Crystal & Space group & Functional & Remark & Enthalpy of formation [eV/atom] \\
\hline
PbS$_4$Zn$_3$ & R3m & DFT (LDA) & doubtful: it includes the strain energy of another functional's geometry & -0.65 \\
InMg$_4$PdPt$_2$ & R$\bar{3}$m & DFT (PBEsol) & - & -0.61 \\